At the r2SCAN meta-GGA level, Ba₂Ga₂TaNbO₁₀ [P1̄, #2] (+2.4% (001) biaxial strain, out-of-plane dimension fixed) (remark: without LO-TO splitting) shows a highest zone-center phonon of 860 cm⁻¹.
At the DFT (PBEsol) level, CsRbSe₂ [Pmc2₁, #26] (remark: without LO-TO splitting) shows a highest zone-center phonon of 251 cm⁻¹.